We ran r2SCAN on Fe$_{4}$Pt$_{5}$Au [No. 123] and found that its Fe 3d PDOS at E$_{F}$ (states/eV/Fe atom) is 0.88, its Pt 5d PDOS at E$_{F}$ (states/eV/Pt atom) is 0.28 and its Au 5d PDOS at E$_{F}$ (states/eV/Au atom) is 0.19. We ran r2SCAN+rVV10 on Y3In3HfTe8 [R-3m] and found that its Y 4d PDOS at E$_{F}$ (states/eV/Y atom) is 0.11, its In 5s PDOS at E$_{F}$ (states/eV/In atom) is 0.015, its In 5p PDOS at E$_{F}$ (states/eV/In atom) is 0.009, its Hf 5d PDOS at E$_{F}$ (states/eV/Hf atom) is 0.24, its Te 5s PDOS at E$_{F}$ (states/eV/Te atom) is 0.001 and its Te 5p PDOS at E$_{F}$ (states/eV/Te atom) is 0.015. When Ba$_{4}$RhCu [No. 10] is calculated with r2SCAN+rVV10, the Ba 5d PDOS at E$_{F}$ (states/eV/Ba atom) is 0.53, the Rh 4d PDOS at E$_{F}$ (states/eV/Rh atom) is 0.070 and the Cu 3d PDOS at E$_{F}$ (states/eV/Cu atom) is 0.013. When Ta$_{6}$NbRu$_{3}$ [No. 11] is calculated with r2SCAN, the Ta 5d PDOS at E$_{F}$ (states/eV/Ta atom) is 0.41, the Nb 4d PDOS at E$_{F}$ (states/eV/Nb atom) is 0.74 and the Ru 4d PDOS at E$_{F}$ (states/eV/Ru atom) is 0.33. We ran r2SCAN on Zr$_{5}$Sb$_{3}$ [No. 193] and found that its Zr 4d PDOS at E$_{F}$ (states/eV/Zr atom) is 0.97, its Sb 5s PDOS at E$_{F}$ (states/eV/Sb atom) is 0.009 and its Sb 5p PDOS at E$_{F}$ (states/eV/Sb atom) is 0.086. When MgPd$_{6}$In$_{8}$ [No. 148] is calculated with r2SCAN, the Pd 4d PDOS at E$_{F}$ (states/eV/Pd atom) is 0.16, the In 5s PDOS at E$_{F}$ (states/eV/In atom) is 0.053 and the In 5p PDOS at E$_{F}$ (states/eV/In atom) is 0.28. When Ca2Ir4ZnGa3 [P-4m2] is calculated with r2SCAN, the Ca 3d PDOS at E$_{F}$ (states/eV/Ca atom) is 0.15, the Ir 5d PDOS at E$_{F}$ (states/eV/Ir atom) is 0.45, the Zn 3d PDOS at E$_{F}$ (states/eV/Zn atom) is 0.012, the Ga 4s PDOS at E$_{F}$ (states/eV/Ga atom) is 0.057 and the Ga 4p PDOS at E$_{F}$ (states/eV/Ga atom) is 0.28. When HfTi2Ni2Pd2As4 [Pm] is calculated with r2SCAN, the Hf 5d PDOS at E$_{F}$ (states/eV/Hf atom) is 0.24, the Ti 3d PDOS at E$_{F}$ (states/eV/Ti atom) is 0.44, the Ni 3d PDOS at E$_{F}$ (states/eV/Ni atom) is 0.19, the Pd 4d PDOS at E$_{F}$ (states/eV/Pd atom) is 0.073, the As 4s PDOS at E$_{F}$ (states/eV/As atom) is 0.005 and the As 4p PDOS at E$_{F}$ (states/eV/As atom) is 0.063.